Simulation summary

(10-12) CaO6RuZr surface in P-31c, #163, top layer O, then O and O by DFT (r2SCAN) → surface energy per unit area 0.68 J/m2
Y2(CN2)3 (yttrium carbodiimide) in C2/m, #12, (110)-oriented surface, top layer CN2, then Y by DFT (r2SCAN) → surface energy per unit area 0.74 J/m2
(0001) apatite-type Ba2FLa3O12Si3 surface, top layer a half layer of Ba, then 3 O, La3Si3O6F, 3 O, 2 Ba and 3 O by DFT (r2SCAN) → surface energy per unit area 0.64 J/m2
(010) Au3Y surface in Pmmn, #59, top layer a half layer of YAu, then Au by DFT (r2SCAN) → surface energy per unit area 1.15 J/m2
(001) B3Be2KO7 surface in C2/c, #15, top layer O, then Be by DFT (r2SCAN) → surface energy per unit area 0.29 J/m2
(10-11) La3O6Y surface in R-3, #148, top layer a half layer of Y, then O by DFT (r2SCAN) → surface energy per unit area 1.60 J/m2
(11-2) HfO8SrV2 surface in C2/m, #12, top layer O, then O by DFT (r2SCAN) → surface energy per unit area 0.61 J/m2
(021) Ag3SbTe4 surface in C2/m, #12, top layer Te, then Ag3SbTe2 by r²SCAN+rVV10 → surface energy per unit area 0.46 J/m2
(11-22) Ba(ClO4)2·3H2O surface in P6_3/m, #176, top layer O, then a half layer of H and 2 O by DFT (r2SCAN) → surface energy per unit area 0.18 J/m2
(111) Cs4F10Zn3 surface in Cmce, #64, top layer CsF2, then CsF by DFT (r2SCAN) → surface energy per unit area 0.33 J/m2
PrCo2P2 in I4/mmm, (103) surface, ending in Co over P by DFT (r2SCAN) → surface energy per unit area 1.16 J/m2
In2AlAs3 in I-4m2, (100) surface, ending in In2AlAs3 over In2AlAs3 by r²SCAN+rVV10 → surface energy per unit area 0.77 J/m2
Co6GaAl5 in Cmmm, (021) surface, ending in half a plane of Ga over Co by DFT (r2SCAN) → surface energy per unit area 2.64 J/m2
(103) Ba6Bi3O2 surface in I4/mmm, #139, top layer Bi, then 2 Ba by r²SCAN+rVV10 → surface energy per unit area 0.59 J/m2
(100) C5Sc4 surface in Pbam, #55, top layer Sc, then C by DFT (r2SCAN) → surface energy per unit area 1.75 J/m2
CrP (chromium phosphide) in Pnma, #62, (101)-oriented surface, top layer P, then CrP by DFT (r2SCAN) → surface energy per unit area 1.41 J/m2